Relaxed structures from a DFT study of the reaction CH3OH* → CH2OH* + H* on Mo(110) precovered with 10.7 O per nm²

They can include metastable forms and reference structures, such as a clean host or a free molecule. Learned potentials proposed many of the starting structures, and made any amorphous part.

A slab (Mo64O12), relaxed in rev-vdW-DF2 with the first 32 atoms held:
76
Lattice="10.9074 0 0 -3.6358 10.2836 0 0 0 25" pbc="T T F"
Mo 0 0 6
Mo 2.727 0 6
Mo 5.454 0 6
Mo 8.181 0 6
Mo -0.909 2.571 6
Mo 1.818 2.571 6
Mo 4.545 2.571 6
Mo 7.272 2.571 6
Mo -1.818 5.142 6
Mo 0.909 5.142 6
Mo 3.636 5.142 6
Mo 6.363 5.142 6
Mo -2.727 7.713 6
Mo 0 7.713 6
Mo 2.727 7.713 6
Mo 5.454 7.713 6
Mo 0.909 1.285 8.226
Mo 3.636 1.285 8.226
Mo 6.363 1.285 8.226
Mo 9.089 1.285 8.226
Mo 0 3.856 8.226
Mo 2.727 3.856 8.226
Mo 5.454 3.856 8.226
Mo 8.181 3.856 8.226
Mo -0.909 6.427 8.226
Mo 1.818 6.427 8.226
Mo 4.545 6.427 8.226
Mo 7.272 6.427 8.226
Mo -1.818 8.998 8.226
Mo 0.909 8.998 8.226
Mo 3.636 8.998 8.226
Mo 6.363 8.998 8.226
Mo 6.361 5.145 10.436
Mo -2.719 7.724 10.415
Mo 0.021 0.019 10.458
Mo 4.54 2.539 10.457
Mo -0.892 2.572 10.474
Mo 1.81 2.572 10.479
Mo 7.286 2.575 10.488
Mo 0.932 5.122 10.47
Mo 3.651 5.109 10.479
Mo 9.082 5.151 10.496
Mo 0.022 7.686 10.465
Mo 2.791 7.664 10.499
Mo 5.506 7.694 10.455
Mo 1.853 10.243 10.489
Mo -0.898 10.269 10.46
Mo 4.591 10.255 10.491
Mo 8.116 3.904 12.648
Mo -0.914 6.488 12.582
Mo -1.657 9.013 12.64
Mo 6.421 1.13 12.661
Mo 3.688 1.192 12.722
Mo 0.996 1.29 12.731
Mo 9.097 1.307 12.743
Mo 5.435 3.567 12.718
Mo 2.742 3.748 12.735
Mo -0.029 3.876 12.746
Mo 4.575 6.139 12.689
Mo 7.287 6.568 12.664
Mo 3.914 8.792 12.74
Mo 1.07 8.948 12.663
Mo 6.614 9.111 12.663
Mo 1.85 6.386 12.762
O 6.622 4.926 13.705
O 5.535 7.675 13.696
O 2.298 0.239 13.912
O 5.045 0.254 13.875
O 7.735 0.254 13.863
O 10.47 0.371 13.917
O 1.285 2.93 13.934
O 9.37 3.003 13.876
O 3.18 5.4 13.925
O 0.32 5.592 13.862
O 2.36 8.024 13.874
O 4.084 2.803 13.951
